compound	symmetry	case	theory	remark	result
the aqueous half-reaction [NiCl(H2O)5]²⁺ + e⁻ ⇌ [NiCl(H2O)5]⁺	-	-	r²SCAN-D4/SMD//B3LYP-D4 with 12 explicit outer waters	the method's mean absolute error on like measurements is 0.30 V	standard reduction potential vs SHE 1.89 V
zinc-blende GaP	F-43m	N on P's site next to Si on Ga's site, charge 0, spin 1/2, about Cs symmetry, nucleus: Si with 1 N at 1.83 Å and 3 P at 2.32 to 2.33 Å, part of the defect and with the most spin	DD-PBE0 on HSE06 geometries	probably depends on the cell's size; the isotropic part lacks core polarization	isotropic ²⁹Si hyperfine coupling a -258 MHz; axial ²⁹Si hyperfine coupling b (A∥ = a + 2b) -2.91 MHz
MgO	-	substitutional In impurity at the Mg site, q = +1	HSE06 (partly with r²SCAN force constants) + T-matrix	not checked against measurements; the defect's scattering is probably a little low; a charged defect's resonance can depend on the cell's size	lowest resonant phonon-scattering frequency (sharp or broad, from the scattering phase shifts) 5.1 THz
amorphous In-Ga-Zn-O (In:Ga:Zn = 3:1:1)	-	In atom (neighbours O at 2.15, 2.28, 2.29, 2.29 and 2.35 Å; H at 1.73 Å; nearest metal Ga at 3.16 Å; 1.73 Å from the defect) at interstitial H (charge -1; as H on metal; nearest metals In at 1.7 Å, Ga at 2.4 Å, Ga at 2.9 Å, In at 2.9 Å and In at 3.2 Å)	r2SCAN	not checked against measurements; a learned potential made the glass; usually not the lowest form at this charge; without the cell's charged background, about 0.2 eV higher per unit of positive charge; with the core hole its sign may differ	initial-state In 1s binding-energy shift (relative to its element's mean in the defect-free film) -0.07 eV; initial-state In 1s binding-energy shift (relative to the same atom without the defect) -0.53 eV
NO on Rh(111) with 1.9 preadsorbed MeCp ligands per nm²	-	slab area 1.57 × 10⁻¹⁴ cm² per cell	r²SCAN+rVV10//rev-vdW-DF2	the same calculation in rev-vdW-DF2 missed its lab check on clean surfaces; the slab's lower magnetic state isn't used; the clean surface's cell may differ in width	change in adsorption energy from the clean surface (positive if weaker) -0.07 eV
H-covered GaN(0001)-2×2 with N adatoms	-	neutral Sb atom on N's site, 1.05 nm² cell	r²SCAN+rVV10	-	mean length of the Sb atom's bonds to the host (in the sixth atomic layer) 2.52 Å
α-Al2O3	R-3c	C on O's site next to Si on Al's site, charge +1, spin 1, about C1 symmetry	PBEsol on HSE06 geometries	-	net spin on all the Al atoms 0.18 electrons; net spin on all the C atoms 1.35 electrons; net spin on all the O atoms 0.47 electrons; net spin on all the Si atoms 0.01 electrons
HfF<sub>4</sub>(-111)	-	reaction Hf* + 4 F* + 3 CH4(g) → Hf vacancy + HfF(CH3)3(g) + 3 HF(g) at a top Hf atom (originally bonded to 6 F), periodic surface cell, 1.78 nm² in area	rev-vdW-DF2//r²SCAN+rVV10	r2SCAN+rVV10 missed its lab check on which materials etch	overall reaction energy per atom removed 9.40 eV